Simulation summary

A neutral missing Cd atom (V_Cd) (site 1 of 2) in ordered Cd0.75Mg0.25Se (R-3m) (supercell size: 32 atoms, reference: pure elements) was studied in DFT-r2SCAN, where its formation enthalpy equals 2.89 eV.